Computed values

Calculations on an O atom (neighbours Zn at 1.91 Å (which has 5 O), Zn at 1.99 Å (4 O), Zn at 2.05 Å (4 O), In at 2.11 Å (5 O)) in amorphous In-Zn-O with In:Zn = 1:3 (quenched structure 4, no defects, broadening of 1 eV, energy axis shifted so the ZnO peak matches experiment) with r2SCAN with a full core hole (remark: such values missed their lab check; a learned potential made the glass) yield an onset energy of the oxygen K-edge NEXAFS spectrum at the 0.25 Mb level of 531.72 eV, a spectral centroid Ec of the oxygen K-edge absorption in the range 528 to 548 eV of 538.81 eV, a location of the 1st of 3 maxima in the O K-edge absorption cross-section of 534.3 eV, an O K-edge absorption peak energy (2nd of 3 peaks) of 536.4 eV and a position of the 3rd of 3 oxygen K-edge X-ray absorption peaks of 539.6 eV. With LAK with a full core hole on r2SCAN geometries, we obtain for an O atom (neighbours Zn at 1.91 Å (which has 4 O), In at 2.10 Å (5 O), Zn at 2.19 Å (5 O), In at 2.34 Å (6 O)) in amorphous InGaZnO_x (In/Ga/Zn molar ratio 5/1/3) (quenched structure 4, no defects, broadening of 1 eV, energy axis shifted so the ZnO peak matches experiment) (remark: such values missed their lab check; a learned potential made the glass) an onset energy of the oxygen K-edge NEXAFS spectrum at the 0.25 Mb level of 531.30 eV, a spectral centroid Ec of the oxygen K-edge absorption in the range 528 to 548 eV of 538.41 eV, a location of the 1st of 4 maxima in the O K-edge absorption cross-section of 534.2 eV, an O K-edge absorption peak energy (2nd of 4 peaks) of 539.2 eV, a position of the 3rd of 4 oxygen K-edge X-ray absorption peaks of 541.9 eV and an O K-edge XAS peak position (4th of 4 peaks) of 543.7 eV. With r2SCAN with a full core hole, we obtain for an O atom (neighbours Ga at 1.87 Å (which has 4 O), Ga at 1.92 Å (4 O), In at 2.11 Å (5 O); 2.56 Å from the defect) at an O vacancy (charge +2; the missing O was bonded to 2 In and 2 Ga; nearest metals Ga at 2.2 Å, In at 2.3 Å, Ga at 2.3 Å, In at 2.7 Å and Zn at 3.0 Å) in amorphous InGaZnO4 (1 eV broadening, energy scale calibrated to ZnO's measured peak) (remark: such values missed their lab check; a learned potential made the glass; includes a lasting rearrangement of the glass) an onset energy of the oxygen K-edge NEXAFS spectrum at the 0.25 Mb level of 531.84 eV, a spectral centroid Ec of the oxygen K-edge absorption in the range 528 to 548 eV of 538.76 eV, a location of the 1st of 4 maxima in the O K-edge absorption cross-section of 533.5 eV, an O K-edge absorption peak energy (2nd of 4 peaks) of 538.1 eV, a position of the 3rd of 4 oxygen K-edge X-ray absorption peaks of 542.9 eV and an O K-edge XAS peak position (4th of 4 peaks) of 545.9 eV. Calculations on an O atom (of a hydroxyl; neighbours Ga at 1.85 Å (which has 4 O), Ga at 1.94 Å (5 O); H at 1.008 Å; 1.01 Å from the defect) at interstitial H (charge +1; as a hydroxyl; nearest metals Ga at 2.2 Å, Ga at 2.3 Å, Ga at 2.6 Å, Ga at 2.9 Å and Ga at 2.9 Å) in amorphous form of Ga₂O₃ (convolved with a 1 eV broadening function, energies calibrated on the observed peak of ZnO) with r2SCAN with half a core hole (remark: such values missed their lab check; a learned potential made the glass; includes a lasting rearrangement of the glass) yield an onset energy of the oxygen K-edge NEXAFS spectrum at the 0.25 Mb level of 534.01 eV, a spectral centroid Ec of the oxygen K-edge absorption in the range 528 to 548 eV of 540.85 eV, a location of the 1st of 2 maxima in the O K-edge absorption cross-section of 537.6 eV and an O K-edge absorption peak energy (2nd of 2 peaks) of 541.4 eV. With LAK with a full core hole on r2SCAN geometries, we obtain for an O atom (neighbours Zn at 2.00 Å (which has 4 O), In at 2.13 Å (6 O), In at 2.13 Å (6 O), In at 2.61 Å (6 O)) in amorphous InGaZnO_x (In/Ga/Zn molar ratio 2/1/2) (quenched structure 3, no defects, broadening of 1 eV, energy axis shifted so the ZnO peak matches experiment) (remark: such values missed their lab check; a learned potential made the glass) an onset energy of the oxygen K-edge NEXAFS spectrum at the 0.25 Mb level of 531.31 eV, a spectral centroid Ec of the oxygen K-edge absorption in the range 528 to 548 eV of 538.21 eV, a location of the 1st of 3 maxima in the O K-edge absorption cross-section of 532.8 eV, an O K-edge absorption peak energy (2nd of 3 peaks) of 537.7 eV and a position of the 3rd of 3 oxygen K-edge X-ray absorption peaks of 539.7 eV. Calculations on an O atom (neighbours Ga at 1.81 Å (which has 4 O), In at 2.12 Å (5 O), In at 2.16 Å (5 O); 3.39 Å from the defect) at an O vacancy (charge 0; the missing O was bonded to 4 In; nearest metals In at 1.9 Å, In at 2.1 Å, In at 2.3 Å, In at 3.0 Å and Ga at 3.2 Å) in amorphous In-Ga oxide (In:Ga = 3:1) (1 eV broadening, energy scale calibrated to ZnO's measured peak) with r2SCAN with half a core hole (remark: such values missed their lab check; a learned potential made the glass; it may ionize in a larger cell) yield an onset energy of the oxygen K-edge NEXAFS spectrum at the 0.25 Mb level of 531.73 eV, a spectral centroid Ec of the oxygen K-edge absorption in the range 528 to 548 eV of 538.71 eV, a location of the 1st of 2 maxima in the O K-edge absorption cross-section of 534.4 eV and an O K-edge absorption peak energy (2nd of 2 peaks) of 546.2 eV. Calculations on an O atom (neighbours Ga at 1.93 Å (which has 4 O), Zn at 1.94 Å (3 O), Zn at 2.00 Å (4 O), Zn at 2.16 Å (4 O); 2.61 Å from the defect) at an O vacancy (charge +2; the missing O was bonded to 2 In and 2 Zn; nearest metals Zn at 2.3 Å, In at 2.5 Å, Zn at 2.6 Å, In at 3.1 Å and In at 3.3 Å) in amorphous In-Ga-Zn oxide (In:Ga:Zn = 4:2:3) (1 eV broadening, energy scale calibrated to ZnO's measured peak) with r2SCAN with half a core hole (remark: such values missed their lab check; a learned potential made the glass) yield an onset energy of the oxygen K-edge NEXAFS spectrum at the 0.25 Mb level of 532.23 eV, a spectral centroid Ec of the oxygen K-edge absorption in the range 528 to 548 eV of 538.73 eV, a location of the 1st of 4 maxima in the O K-edge absorption cross-section of 534.6 eV, an O K-edge absorption peak energy (2nd of 4 peaks) of 538.1 eV, a position of the 3rd of 4 oxygen K-edge X-ray absorption peaks of 542.0 eV and an O K-edge XAS peak position (4th of 4 peaks) of 546.7 eV. With r2SCAN with half a core hole, we obtain for an O atom (neighbours Ga at 1.89 Å (which has 3 O), Zn at 1.98 Å (4 O), Zn at 2.06 Å (5 O), Zn at 2.08 Å (5 O); 2.72 Å from the defect) at an O vacancy (charge 0; the missing O was bonded to 3 Ga; nearest metals Ga at 1.4 Å, Ga at 1.6 Å, Ga at 3.3 Å, Zn at 3.3 Å and Zn at 3.3 Å) in amorphous InGaZnO_x (In/Ga/Zn molar ratio 1/3/2) (convolved with a 1 eV broadening function, energies calibrated on the observed peak of ZnO) (remark: such values missed their lab check; a learned potential made the glass) an onset energy of the oxygen K-edge NEXAFS spectrum at the 0.25 Mb level of 531.62 eV, a spectral centroid Ec of the oxygen K-edge absorption in the range 528 to 548 eV of 539.07 eV, a location of the 1st of 3 maxima in the O K-edge absorption cross-section of 534.6 eV, an O K-edge absorption peak energy (2nd of 3 peaks) of 536.4 eV and a position of the 3rd of 3 oxygen K-edge X-ray absorption peaks of 539.0 eV.